First-principles data

Within r²SCAN, Ca2LaGa6 (P6/mmm, no. 191) is found to have a Ga 4p orbital occupancy per atom of 2.5 and a band center ε_4p − E_F of occupied Ga states of -2.38 eV.
Nb6CrGa2 (P-62m, no. 189) was studied in r²SCAN, where its Ga 4p orbital occupancy per atom equals 2.3 and its band center ε_4p − E_F of occupied Ga states equals -2.52 eV.
Within r²SCAN, ScTi2TaC4 (I4/mmm, no. 139) is found to have a Sc 3d orbital occupancy per atom of 1.9, a Ti 3d orbital occupancy per atom of 2.7, a Ta 5d orbital occupancy per atom of 3.6, a C 2p orbital occupancy per atom of 3.3 and a band center ε_2p − E_F of occupied C states of -2.95 eV.
Within r²SCAN+rVV10, LiInThTe3 (Cmcm, no. 63) is found to have an In 5s orbital occupancy per atom of 1.9, a centroid of the occupied In 5s PDOS (E_VBM = 0) of -3.24 eV, an In 5p orbital occupancy per atom of 1.0, a Th 6d orbital occupancy per atom of 2.4, a Th 5f orbital occupancy per atom of 0.6 and a centroid of the occupied Th 5f PDOS (E_VBM = 0) of -1.33 eV.